Computed values

With r2SCAN+U, we obtain for AcNiOsO6 in P312 a principal EFG component V_zz at the Os site of -31.9 ×10²¹ V/m², an asymmetry parameter η of the Os EFG tensor of 0.00, an Os quadrupolar coupling magnitude of 663 MHz and a frequency of the uppermost Os NQR line of 332 MHz.